Calculated properties

We ran rev-vdW-DF2 on SiBr2CH3* on Si-terminated C54-TiSi2(111) and found that its d_min(Si–Ti), adsorbate Si to surface Ti is 2.61 Å, its minimum Si-Si bond length between adsorbate and surface is 2.87 Å, its d_C–H of the adsorbed species is 1.10 Å, its d_C–Si of the adsorbed species is 1.89 Å and its longest silicon-bromine bond length in the adsorbate is 2.37 Å.